crystal & space group & system & theory & remark & result & expt. \\
\hline
CrIr & P4/mmm & (110) surface, 5.6 Å film & r2SCAN & doubtful: it includes the strain energy of another functional's geometry & surface energy 2.76 J/m2 & - \\
LaPtGe3 & P2/m & (110) surface, 12.0 Å film & OFR2 & - & electronic density of states near the Fermi level (within about 0.2 eV) 0.382 states/eV per atom & - \\
CaScCu₂Ga₂ & P3̄m1, trigonal & (112̄0) slab, film thickness 6.4 Å & PBEsol & - & electronic density of states near the Fermi level (within about 0.2 eV) 0.830 states/eV per atom & - \\
V2MnBr6 & C2/m & neutral Br vacancy (next to 1 Mn and 2 V), 27-atom cell, from the pure elements & r2SCAN & not the ground state; doubtful: it includes the strain energy of another functional's geometry & formation energy 3.96 eV & - \\
RhPd & - & (0001) film, about 9 Å thick ({0001} on the underlying hexagonal axes), with Au for the outermost Pd & PBEsol & - & electronic density of states near the Fermi level (within about 0.2 eV) 1.213 states/eV per atom & - \\
Fe₆PdNi₅ & Cmmm, orthorhombic & - & HSE06 & - & net spin moment 1.83 Bohr magnetons per atom & - \\
KHClI & Pm, monoclinic & neutral vacancy on the chlorine sublattice, cell size N_atoms = 32 & r2SCAN & - & net magnetic moment of the simulation cell (spin only) 1 μB; highest spin moment of any atom 0.621 μB & - \\
Sn3GeSi2 & Cm & (010) surface, 6.4 Å film, hydrogen-capped & HISS & doubtful: this k-mesh is coarse for a metal & conduction band minimum below the vacuum level 3.04 eV & - \\
MAX-phase Ti₂GaN & - & molybdenum substituting for titanium, 1-in-16 replacement & HSE06 & - & electronic density of states near the Fermi level (within about 0.4 eV) 0.319 states/eV per atom & - \\
ordered CuGa₀.₇₅Al₀.₂₅O₂ & P3̄m1, trigonal & - & MACE-MPA-0 (machine-learned potential) & - & stiffness matrix element C44 31.97 GPa; Poisson's ratio (Voigt–Reuss–Hill average) 0.319 & - \\
theta-tantalum(III) nitride & - & palladium substituting for tantalum, 1-in-18 replacement & r2SCAN & - & electronic density of states near the Fermi level (within about 0.4 eV) 0.124 states/eV per atom & - \\
Rb₂SbSnH & P2₁/m, monoclinic & - & PET-OMat-S (machine-learned potential) & - & arithmetic mean of the Voigt and Reuss shear moduli 7.43 GPa; Hill-averaged Young's modulus 19.06 GPa; Poisson's ratio (Voigt–Reuss–Hill average) 0.283; v_L (polycrystal) 2.554 km s⁻¹; transverse acoustic velocity v_T in polycrystalline form 1.406 km s⁻¹; Debye temperature from elastic constants 140.7 K & - \\
WTi₂VC₄ & R3m, rhombohedral & (112̄0) slab, film thickness 7.5 Å & PBEsol & - & electron work function 4.17 eV & - \\
MgCd3Te4 & I-42m & neutral Te vacancy, 32-atom cell, from the pure elements & PET-OMat-S (machine-learned potential) & - & formation energy 2.71 eV & - \\
tetragonal AISe & - & gallium substituting for indium, 1-in-10 replacement & HSE06 & - & calculated maximum gap around the Fermi energy 1.090 eV; calculated HOMO-LUMO gap 1.090 eV & undoped AgInSe2 (chalcopyrite, I-42d): band gap 1.2 eV (direct) \\
MgCu6Al & P-6m2 & neutral Al-on-Cu antisite (site 1 of 2), 24-atom cell, from the pure elements & r2SCAN & doubtful & formation energy -0.04 eV & - \\
La₈SnBi₄Te₃ & R3̄m, rhombohedral & molybdenum substituting for bismuth (site 1 of 2), 1-in-8 replacement & HSE06 & - & electronic density of states near the Fermi level (within about 0.4 eV) 0.309 states/eV per atom & - \\
Zn3Mo2O9 & P21/m & - & r2SCAN+rVV10 & doubtful: it includes the strain energy of another functional's geometry & formation energy -1.93 eV/atom & - \\
Nb₃MoCo₂Cu₂ & P4mm, tetragonal & - & r2SCAN & - & electronic density of states near the Fermi level (within about 0.4 eV) 0.920 states/eV per atom & - \\
Sc₅Au₄In & P4/mmm, tetragonal & - & HSE06 & - & calculated energy band gap 0.00 eV & - \\
Pt₂NiAg & P4/mmm, tetragonal & (110) slab, film thickness 3.9 Å & PBEsol & - & electronic density of states near the Fermi level (within about 0.2 eV) 1.548 states/eV per atom; spin polarization around the Fermi energy -45.96 %; highest spin moment of any atom 0.808 μB & - \\
Au₃Sn₂ & Fdd2, orthorhombic & - & r2SCAN & - & formation energy -0.05 eV/atom & - \\
La2Ir3PtSn4 & P-4m2 & neutral La vacancy, 30-atom cell, from the pure elements & PET-MAD-S 1.6 (machine-learned potential) & - & formation energy 4.02 eV & - \\
Ce₂TeSeF₂ & P4mm, tetragonal & - & PBEsol & - & electronic density of states near the Fermi level (within about 0.4 eV) 2.293 states/eV per atom; spin polarization around the Fermi energy 88.25 %; highest spin moment of any atom 0.950 μB; ΔE_mix vs. P4/nmm CeTeF and P4/nmm CeSeF 25.95 meV atom⁻¹ & - \\